Task: estimate the HSE06 result for the Cs2CaCd2S4 (010) surface (space group C2/m, #12) (6.3-Å-thick slab) (remark: doubtful: the cell's symmetry or starting geometry may have kept it from a lower structure).
Answer: E_vac − E_VBM 4.22 eV

Task: estimate the mBEEF result for the Fr2RbSb (0001) surface (space group P63/mmc, #194) (18.0-Å-thick slab).
Answer: E_vac − E_VBM 2.02 eV

Task: estimate the optPBE-vdW result for the La2ReO5 (100) surface (space group I4/m, #87) (8.9-Å-thick slab).
Answer: E_vac − E_VBM 3.16 eV

Q: What does HISS give for the (110) surface of RuFeP4 (space group P2/m) (12.2 Å film)?
A: The E_vac − E_VBM is 5.19 eV.

Q: What does PBEsol give for the orthorhombic AISe (010) surface (4.3-Å-thick slab)?
A: The E_vac − E_VBM is 5.54 eV.

Task: estimate the PBEsol result for the (110) surface of CuBO2 (space group I-42d) (9.1 Å film).
Answer: E_vac − E_VBM 5.07 eV

Q: What does r2SCAN give for the BaCaPb (101) surface (space group P4/nmm, #129) (8.9-Å-thick slab)?
A: The E_vac − E_VBM is 3.68 eV.

Q: What does PBEsol give for the Ga2BN3 (100) surface (space group Imm2, #44) (5.9-Å-thick slab)?
A: The E_vac − E_VBM is 5.50 eV.

Q: What does r2SCAN give for the trizinc diantimonide (100) surface (space group P-1, #2) (4.2-Å-thick slab)?
A: The E_vac − E_VBM is 4.57 eV.

Q: What does HSE06 give for the (0001) surface of Mg3BN3 (space group P63/m) (11.2 Å film)?
A: The E_vac − E_VBM is 5.51 eV.

Q: What does PBEsol give for a (110) slab of laurite (ruthenium(IV) sulfide) (7.9-Å-thick slab)?
A: The E_vac − E_VBM is 4.85 eV.

Q: What does r2SCAN give for the rutile tin(IV) oxide (101) surface (8.0-Å-thick slab)?
A: The E_vac − E_VBM is 7.45 eV.
In experiments on SnO2 (P42/mnm), the ionisation energy is 8.6 eV.